Calculated properties

DFT-HSE06 gives Ga2Al4N3P3 [Cm] a cell parameter a of 18.12 Å, a unit-cell parameter b of 3.487 Å, a lattice parameter c of 5.695 Å, a crystal density of 3.528 g/cm3, a mean nearest-neighbor separation of 2.023 Å and a β (conventional cell) of 90.21 deg.

DFT-PBEsol gives AgScSe2 [P3m1] (on the lattice of AgAlSe2) a directional harmonic mean hole mass ⟨1/m_h*⟩⁻¹ of 0.268 m0.

DFT-HSE06 predicts that In3GaAs3P [P4/mmm] (-2.4% biaxial strain in the (001) plane) has a density of states within about 0.2 eV of the Fermi energy of 0.372 states/eV per atom.

DFT-HSE06 predicts that Li2SnGeS4 [Cm] (-1.5% biaxial strain in the (100) plane) has a computed lowest direct bandgap of 2.916 eV, a directional harmonic mean hole mass ⟨1/m_h*⟩⁻¹ of 0.616 m0, a strain energy per atom of 3.198 meV atom⁻¹ and a mean in-plane stress (negative in compression) of -1.329 GPa.

MACE-MPA-0 (machine-learned potential) predicts that VCrGaC [P-3m1] has an E_form of -0.4 eV/atom.

r²SCAN-L gives Sn13C [I-4m2] (at 4 GPa) a density of states within about 0.4 eV of the Fermi energy of 0.183 states/eV per atom.

DFT-r2SCAN gives BaNiBiO6 [P312] (on the lattice of BaPtBiO6) a mean nearest-neighbor separation of 2.017 Å and an average distance from the Ni site to its 6 nearest neighbors of 1.893 Å.

DFT-r2SCAN predicts that Ba4Pd [Fdd2] (on the lattice of Ba4Ni) has a density of states within about 0.2 eV of the Fermi energy of 0.813 states/eV per atom.